DFT results

According to GGA-PBE, La$_2$PtO$_4$ (I4/mmm) (remark: doubtful) has a DOS within ~0.2 eV of E$_F$ of 0.163 states/eV per atom.
At the LDA level, ordered Hf$_{0.5}$Ti$_{0.5}$N (P$\bar{6}$m2) (-2% (11$\bar{2}$0) biaxial strain) shows a DOS within ~0.2 eV of E$_F$ of 0.238 states/eV per atom.
At the GGA-PBE level, ZnSiSb$_2$ (P3m1) (+3.6% strain along [0001], no Poisson relaxation) shows a DOS within ~0.2 eV of E$_F$ of 0.319 states/eV per atom, an energy difference ΔE with respect to the unstrained lattice of 9.813 meV/atom and a uniaxial stress (tension positive) of 2.949 GPa.
At the revPBE level, a freestanding sheet of La$_2$TeI$_2$ shows a DOS within ~0.2 eV of E$_F$ of 0.480 states/eV per atom.
At the r²SCAN+SOC level, ThSbSe (P4/nmm) shows a DOS within ~0.2 eV of E$_F$ of 0.429 states/eV per atom.
According to GGA-PBEsol, a sheet of TiSe2 (remark: doubtful) has a DOS within ~0.2 eV of E$_F$ of 0.305 states/eV per atom.
At the LDA level, PtNiSi2 (Pmn21) (+4.5% biaxial strain in the (010) plane) shows a DOS within ~0.2 eV of E$_F$ of 0.413 states/eV per atom.
At the rev-vdW-DF2 level, Ag shows a DOS within ~0.2 eV of E$_F$ of 0.271 states/eV per atom and an average band velocity magnitude at E$_F$ of 14.09 10⁵ m/s.